DFT results

Compound	Case	Theory	Remark	Result
interstitial hydrogen near the interface between amorphous La<sub>2</sub>O<sub>3</sub> and the underlying amorphous SiO<sub>2</sub>	4.0 Å from interface 1 in a-La<sub>2</sub>O<sub>3</sub>, bonded to 1 O for q = +2 and to 2 La for q = -1	TASK	one site in one model; one charge is only metastable; the glass itself may hold the carrier; not converged with the cell's size; its depth differs with its charge; the same calculation in HSE06 missed its lab check	(+2/+1) charge transition level above the a-La<sub>2</sub>O<sub>3</sub> VBM -0.02 eV
an O vacancy near the interface of amorphous La2O3 on amorphous HfO2	5.2 Å into the amorphous HfO2 from interface 2, at a site bonded to 3 Hf	HSE06	one site in one model; a metastable level; includes a wider rearrangement of the stack; not converged with the cell's size; this method missed its lab check	(+1/0) charge transition level above the a-La<sub>2</sub>O<sub>3</sub> VBM 3.44 eV; energy from the +1/0 transition level up to the amorphous La<sub>2</sub>O<sub>3</sub> CBM 1.29 eV; (+1/0) charge transition level above the a-HfO<sub>2</sub> VBM 4.18 eV; energy from the +1/0 transition level up to the amorphous HfO<sub>2</sub> CBM 1.37 eV